Calculated properties

formula & case & functional & remark & result \\
\hline
SiO$_{2}$ on fully strained Si$_{0.75}$Ge$_{0.25}$(001) (a$_{∥}$ = a_Si) & Si dangling bond (backed by two Si and one Ge, a model of the Pb1 centre) with Sb in place of the Si near the interface, 1.0 Å from interface 1 on the Si$_{0.75}$Ge$_{0.25}$ side & HSE06 hybrid DFT & one site in one model; not checked against measurements & passivation reaction energy (negative if exothermic) exchanging atoms with rhombohedral Sb and Si (Fermi level at mid-gap of Si0.75Ge0.25) -0.74 eV \\
Si dangling bond (backed by two Si and one Ge) with Sb in place of the Si near the interface of SiO2 on Si0.5Ge0.5(001) strained to Si & 0.8 Å from interface 2 on the Si$_{0.5}$Ge$_{0.5}$ side & HISS & one site in one model; not checked against measurements & passivation reaction energy (negative if exothermic) exchanging atoms with rhombohedral Sb and Si (Fermi level at mid-gap of Si0.5Ge0.5) -1.15 eV \\
Sb_Si at a Si dangling-bond site backed by three Si atoms near the Si(001)/Si$_{2}$N$_{2}$O interface & 1.0 Å from interface 2 on the Si side & HSE06 hybrid DFT & one site in one model; not checked against measurements & passivation reaction energy (negative if exothermic) exchanging atoms with rhombohedral Sb and Si (Fermi level at mid-gap of Si) -0.97 eV \\